## amorphous In-Ga-Zn oxide (In:Ga:Zn = 1:3:2), Ga atom (bonded to 5 O; 2.57 Å from the defect) at interstitial H (charge -1; as H on metal; nearest metals Zn at 1.9 Å, In at 1.9 Å, Ga at 2.6 Å, In at 2.8 Å and Zn at 2.8 Å)
r2SCAN results
remark: such values missed their lab check; a learned potential made the glass; usually not the lowest form at this charge; includes a lasting rearrangement of the glass
quadrupole coupling C_Q of ⁷¹Ga: -13.9 MHz
field-gradient asymmetry η: 0.85

## reduced-density amorphous InGaZnO₄ (ρ = 5.53 g cm⁻³), Ga atom (bonded to 4 O; 3.99 Å from the defect) at an O vacancy holding two H (charge +2; as one H on metal and a hydroxyl; the missing O was bonded to 2 In, 1 Ga and 1 Zn; nearest metals Ga at 1.7 Å, Zn at 2.0 Å, In at 2.6 Å, In at 2.9 Å and Ga at 3.1 Å)
HSE06 on r²SCAN geometries results
remark: such values missed their lab check; a learned potential made the glass
quadrupole coupling C_Q of ⁷¹Ga: -18.9 MHz

## a-Ga₂O₃, Ga atom (with a share of the trapped electrons; neighbours O at 1.85, 1.90 and 1.90 Å; nearest metal Ga at 2.58 Å; 1.67 Å from the defect) at an O vacancy (charge 0; the missing O was bonded to 3 Ga; nearest metals Ga at 1.5 Å, Ga at 1.7 Å, Ga at 2.2 Å, Ga at 3.3 Å and Ga at 3.5 Å)
r2SCAN results
remark: such values missed their lab check; a learned potential made the glass
quadrupole coupling C_Q of ⁷¹Ga: 16.5 MHz
field-gradient asymmetry η: 0.80

## amorphous In-Ga oxide (In:Ga = 1:5), Ga atom (bonded to 4 O; 3.03 Å from the defect) at interstitial H (charge -1; as H on metal; nearest metals Ga at 1.5 Å, Ga at 2.5 Å, In at 2.5 Å, Ga at 3.0 Å and Ga at 3.2 Å)
r2SCAN results
remark: such values missed their lab check; a learned potential made the glass; usually not the lowest form at this charge; includes a lasting rearrangement of the glass
quadrupole coupling C_Q of ⁷¹Ga: 17.4 MHz
field-gradient asymmetry η: 0.73

## amorphous In-Ga-O with In:Ga = 3:1, Ga atom (bonded to 5 O; 2.79 Å from the defect) at interstitial H (charge -1; as H on metal; nearest metals In at 1.8 Å, In at 1.9 Å, Ga at 2.8 Å, Ga at 3.2 Å and In at 3.5 Å)
LAK on r²SCAN geometries results
remark: such values missed their lab check; a learned potential made the glass; usually not the lowest form at this charge
quadrupole coupling C_Q of ⁷¹Ga: -28.1 MHz

## a-InGaZnO (In:Ga:Zn = 1:2:1), Ga atom (bonded to 5 O; to 4 O without the defect; 2.99 Å from the defect) at interstitial H (charge -1; as a hydroxyl; nearest metals Ga at 2.3 Å, Zn at 2.3 Å, In at 2.6 Å, Ga at 2.8 Å and Ga at 3.0 Å)
r2SCAN results
remark: such values missed their lab check; a learned potential made the glass; it may ionize in a larger cell; metals trap two of the electrons, and in HSE06 such forms are almost never as stable as charge +1; the sign means little, as η is near 1
quadrupole coupling C_Q of ⁷¹Ga: -10.3 MHz
field-gradient asymmetry η: 0.92

## a-InGaZnO (In:Ga:Zn = 2:3:1), Ga atom (bonded to 4 O; 3.52 Å from the defect) at an O vacancy holding two H (charge +2; as one H on metal and a hydroxyl; the missing O was bonded to 1 In and 2 Ga; nearest metals Ga at 2.0 Å, In at 2.0 Å, Ga at 2.5 Å, Zn at 3.5 Å and Ga at 3.5 Å)
r2SCAN results
remark: such values missed their lab check; a learned potential made the glass
quadrupole coupling C_Q of ⁷¹Ga: 9.6 MHz
field-gradient asymmetry η: 0.27

## amorphous In-Ga-O with In:Ga = 1:1, Ga atom (bonded to 4 O at 1.82 to 1.89 Å) (the lower in coupling of 2 such), defect-free, melt-quenched sample 1
HSE06 on r²SCAN geometries results
remark: such values missed their lab check; a learned potential made the glass
quadrupole coupling C_Q of ⁷¹Ga: -14.2 MHz